| crystal | case | method | remark | complexation free energy at 25 °C (reactant complex minus separated reactants) [kJ/mol] | activation free energy from the separated reactants to the first transition state (Si–F bond formation) at 25 °C [kJ/mol] | ΔG of the first intermediate (adduct) vs. separated reactants at 25 °C [kJ/mol] | ΔG(separated reactants → TS2) at 25 °C with 2 H transfers in TS2 [kJ/mol] | relative free energy at 25 °C of the adduct formed as the second intermediate, with the sum of the isolated reactants set to zero [kJ/mol] | free energy at 25 °C of the third activated complex (cleavage of the Si-O bond) with the separated reactants taken as zero [kJ/mol] |
|---|---|---|---|---|---|---|---|---|---|
| the aqueous cleavage of the Si-O bond of Si(OH)2-O in the ring Si(OH)2O(SiH2O)4 (a cluster model of SiO2) by HF2⁻ | 3 further explicit waters, etchant at 1 mol/L, associative path | r²SCAN-D4/SMD//B3LYP-D4 | this method missed its lab check | -5.8 | 25.4 | 12.3 | 35.5 | 24.8 | 32.0 |